DFT results

r²SCAN predicts that a Zn atom (bonded to 5 O; 3.19 Å from the defect) at an O vacancy (charge +2; the missing O was bonded to 1 In, 2 Ga and 1 Zn; nearest metals In at 2.3 Å, Zn at 2.3 Å, Ga at 2.4 Å, Ga at 2.7 Å and Ga at 2.9 Å) in amorphous InGaZnO₄ (a-InGaZnO₄) (remark: not checked against measurements; a learned potential made the glass; includes a lasting rearrangement of the glass; without the cell's charged background, about 0.2 eV higher per unit of positive charge; with the core hole its sign may differ) has an initial-state Zn 1s binding-energy shift (relative to its element's mean in the defect-free film) of 0.02 eV and an initial-state Zn 1s binding-energy shift (relative to the same atom without the defect) of -0.05 eV.